Computed values

When the (100) surface of TmMn2Ge2 (I4/mmm) (3.9 Å film) is calculated with DFT-PBEsol, the mean nearest-neighbour distance is 2.498 Å, the film thickness measured between the outermost atomic centers is 2.591 Å and the minimum interatomic distance is 2.386 Å.
We ran PET-OMAD-S (machine-learned potential) on the (001) surface of Hf5N4 (I4/m) (9.1 Å film) and found that its E$_{surf}$ is 1.54 J m-2.
We ran HSE06+D3(BJ) on Ge substituting for As in Bi4As2S3 (P-3m1) (1 in 8) and found that its ΔE$_{sub}$ is 1.45 eV.
When Ge on the Si site (site 2 of 3) in ZnSi$_{3}$O$_{7}$ (Cc) (sublattice concentration 1/12) is calculated with hybrid DFT (HSE06), the theoretical maximum bandgap in the neighbourhood of the Fermi energy is 5.942 eV and the theoretical gap between the highest occupied and lowest unoccupied levels is 5.942 eV.
When Cd on the Ga site (site 1 of 3) in La$_{2}$Pt$_{3}$InGa$_{4}$ (C222) (sublattice concentration 1/12) is calculated with PET-OMAD-S (machine-learned potential) (remark: doubtful: it relaxed to a cell whose proportions differ from the given one's by over 8%), the ΔE$_{sub}$ is 0.92 eV.
We ran hybrid DFT (HSE06) on the neutral Au self-interstitial in Mg$_{5}$AuZn$_{2}$ (Fmmm) (32-atom supercell) and found that its electronic density of states near the Fermi level (within about 0.4 eV) is 0.268 states/eV per atom.
When Bi$_{3}$CuGeSe$_{7}$ (P6$_{3}$) is calculated with DFT-PBEsol, the mean atomic volume is 24.8 Å³ per atom.
When a neutral B interstitial defect in Ni$_{7}$Al (Fm$\bar{3}$m) (32-atom supercell) is calculated with DFT-PBEsol (remark: doubtful), the total spin moment m$_{s}$ of the cell is 8.227 Bohr magnetons.
When Cr on the Mn site in PdBi$_{2}$MnO$_{6}$ (R3) (sublattice concentration 1/4) is calculated with DFT-PBEsol (remark: not the ground state; doubtful: the moment doesn't fit the electron count, so bands are partly filled on this k-mesh), the theoretical gap between the highest occupied and lowest unoccupied levels is 0.000 eV.
We ran hybrid DFT (HSE06) on HfZrAg$_{2}$ (P4mm) and found that its electronic density of states near the Fermi level (within about 0.4 eV) is 0.437 states/eV per atom, its modulus of rigidity (Hill average) is 54.73 GPa, its aggregate Young's modulus Y (VRH) is 141.8 GPa, its elastic constant C$_{11}$ is 164.8 GPa, its elastic constant C$_{12}$ is 92.25 GPa and its elastic constant C$_{13}$ is 94.93 GPa.
We ran r2SCAN+rVV10 on Ti3FeRu5Si3 (Imm2) and found that its mean atomic volume is 12.9 Å³ per atom.
When Mn on the Rh site in CaAgRhH$_{6}$ (F$\bar{4}$3m) (sublattice concentration 1/4) is calculated with hybrid DFT (HSE06), the theoretical gap between the highest occupied and lowest unoccupied levels is 2.543 eV, the total spin moment m$_{s}$ of the cell is 2 Bohr magnetons and the maximum local spin moment is 2.104 Bohr magnetons.
We ran DFT-PBEsol on Ge on the Sb site in ZrPd$_{2}$Sb (P6$_{3}$/mmc) (sublattice concentration 1/8) and found that its ΔE$_{sub}$ is -0.04 eV.
When SrCu$_{2}$SiS$_{4}$ (I$\bar{4}$2m) is calculated with hybrid DFT (HSE06), the theoretical maximum bandgap in the neighbourhood of the Fermi energy is 2.620 eV and the theoretical gap between the highest occupied and lowest unoccupied levels is 2.620 eV. Experiment gives SrCu2SiS4 (trigonal) a band gap of 3.04 eV.
We ran r2SCAN+rVV10 on a neutral O vacancy (4-fold site) in TiBi$_{2}$FeO$_{6}$ (R3) (30-atom supercell) and found that its total spin moment m$_{s}$ of the cell is 12 Bohr magnetons and its maximum local spin moment is 3.473 Bohr magnetons.
When a neutral B interstitial defect in Ag$_{6}$Cu$_{5}$Al (Amm2) (36-atom supercell) is calculated with DFT (r2SCAN), the largest displacement of a host atom is 0.416 Å.